Crystal  Symmetry  Functional  Formation enthalpy [eV per atom]
CuGaSTe  P-3m1  vdW-DF3-opt2  -0.13